According to PBEsol, KNbO₃ (perovskite) ((001) film at +1% biaxial strain, space group Amm2, pseudocubic axes a ≤ b) (remark: not checked against measurements) has a mean Nb polar displacement along the a axis of 0.138 Å, a mean Nb polar displacement along the b axis of 0.138 Å and a polar displacement parallel to c averaged over niobium sites of 0.000 Å.